Simulation summary

We ran r²SCAN on the (100) surface plane of Y₃Al (space group Pm3̄m, #221) and found that its non-dissociative NH₃ adsorption energy with the r2SCAN functional is -0.93 eV.
When the (101̄0) surface plane of Zr₉Mo₄B (space group P6₃/mmc, #194) is calculated with r²SCAN, the non-dissociative NH₃ adsorption energy with the r2SCAN functional is -1.10 eV.
We ran r²SCAN on the (121) surface plane of Sr₃Cd₄Sn₄ (space group Immm, #71) and found that its non-dissociative NH₃ adsorption energy with the r2SCAN functional is -0.84 eV.
We ran r²SCAN on the (010) surface plane of Sc₃InS (space group Pnma, #62) and found that its non-dissociative NH₃ adsorption energy with the r2SCAN functional is -0.98 eV.
We ran r²SCAN on the (001) surface of TiTa2Nb2 (space group I4/mmm) and found that its non-dissociative NH₃ adsorption energy with the r2SCAN functional is -0.93 eV.
We ran r²SCAN on the (10-1) surface of TiNb2C2 (space group C2/c) and found that its non-dissociative NH₃ adsorption energy with the r2SCAN functional is -0.99 eV.
When the (011) surface plane of TiOF (space group P2₁/c, #14) is calculated with r²SCAN, the non-dissociative NH₃ adsorption energy with the r2SCAN functional is -1.21 eV.
When the (001) surface plane of Ba₃O (space group Cmme, #67) is calculated with r²SCAN, the non-dissociative NH₃ adsorption energy with the r2SCAN functional is -0.63 eV.
We ran r²SCAN on the (0001) surface of NaZr3N4 (space group R-3m) and found that its non-dissociative NH₃ adsorption energy with the r2SCAN functional is -0.79 eV.
We ran r²SCAN on the (11-22) surface of NiAs-type CuSn (space group P63/mmc) and found that its non-dissociative NH₃ adsorption energy with the r2SCAN functional is -0.67 eV.
We ran r²SCAN on the (102) surface plane of CeZnSbO (space group P4/nmm, #129) and found that its non-dissociative NH₃ adsorption energy with the r2SCAN functional is -0.77 eV.
We ran r²SCAN on the (102) surface of MgIn2SnAs4 (space group I-42m) and found that its non-dissociative NH₃ adsorption energy with the r2SCAN functional is -1.23 eV.